Computed values

[r2SCAN+rVV10] Cu(001) on HfN(110) (rock salt structure): work of separation = 3.01 J/m2, work of adhesion (lesser of the work of separation and twice the metal surface energy) = 3.01 J/m2, contact angle = 60.8 deg, interface spacing = 2.17 Å